Simulation summary

aqueous conversion of [SbF2(OH)3]²⁻ (roughly square pyramidal, singlet) to [SbOF2(OH)]²⁻ (seesaw, singlet), balanced by liquid water | PBE0-D3(BJ)/SMD//B3LYP-D4 with no outer waters (remark: not checked against measurements) | change in standard Gibbs free energy at 25 °C 15.8 kJ mol⁻¹
aqueous conversion of [Fe(NH2OH)(H2O)5]²⁺ (octahedral, quintet, ligand bound by 1 O on N, protonated at amine N) to [Fe(NH2OH)(H2O)4]²⁺ (trigonal bipyramidal, quintet, ligand bound by 1 O on N, protonated at amine N), balanced by liquid water; ligand, in any protonation state: hydroxylamine | PBE0-D3(BJ)/SMD//B3LYP-D4 with no outer waters (remark: not checked against measurements) | change in standard Gibbs free energy at 25 °C 9.0 kJ mol⁻¹
aqueous conversion of [Al(C2H5NO2)(OH)(H2O)4]²⁺ (octahedral, singlet, ligand bound by 1 carboxyl O, protonated at amine N) to [Al(C2H5NO2)(OH)(H2O)3]²⁺ (trigonal bipyramidal, singlet, ligand bound by 1 carboxyl O, protonated at amine N), balanced by liquid water; ligand, in any protonation state: glycinate | PBE0-D3(BJ)/SMD//B3LYP-D4 with no outer waters (remark: not checked against measurements) | change in standard Gibbs free energy at 25 °C 16.7 kJ mol⁻¹
aqueous conversion of [Fe(C6H4NO2)(H2O)4]²⁺ (octahedral, sextet, ligand bound by 1 carboxyl O and 1 ring N) to [Fe(C6H5NO2)(OH)(H2O)3]²⁺ (octahedral, sextet, ligand bound by 2 carboxyl O, protonated at ring N), balanced by liquid water; ligand, in any protonation state: picolinate | PBE0-D3(BJ)/SMD//B3LYP-D4 with no outer waters (remark: not checked against measurements) | change in standard Gibbs free energy at 25 °C 22.8 kJ mol⁻¹